| crystal | space group | case | theory | remark | forward hop barrier [eV] |
|---|---|---|---|---|---|
| Au | Fm-3m | jump of one solute Pt atom into a neighboring Au vacancy, 2.92 Å jump with fractional vector 0, 0.5, 0.5 | DFT (PBEsol) | not checked against measurements | 1.18 |
| Ru | P63/mmc | jump of one solute V atom into a neighboring Ru vacancy, 2.7 Å jump with fractional vector 1, 1, 0 | RPBE | not checked against measurements | 1.29 |
| Rh (metallic rhodium) | Fm-3m | hop of a single Pd impurity into an adjacent Rh vacancy, d = 2.69 Å, Δ(x, y, z) = (0, 0.5, 0.5) in fractional coordinates | DFT (r2SCAN) | not checked against measurements | 1.34 |
| Ir | Fm-3m | jump of one solute Nb atom into a neighboring Ir vacancy, 2.72 Å jump with fractional vector 0, 0.5, 0.5 | RPBE | not checked against measurements | 2.06 |
| Al | Fm-3m | jump of one solute Si atom into a neighboring Al vacancy, 2.83 Å jump with fractional vector 0, 0.5, 0.5 | DFT (r2SCAN) | not checked against measurements | 0.61 |
| Nb (niobium metal) | Im-3m | hop of a single Zn impurity into an adjacent Nb vacancy, d = 2.86 Å, Δ(x, y, z) = (0.5, 0.5, 0.5) in fractional coordinates | RPBE | not checked against measurements | 0.64 |
| Ta (tantalum metal) | Im-3m | hop of a single Ni impurity into an adjacent Ta vacancy, d = 2.86 Å, Δ(x, y, z) = (0.5, 0.5, 0.5) in fractional coordinates | DFT (PBEsol) | not checked against measurements | 0.96 |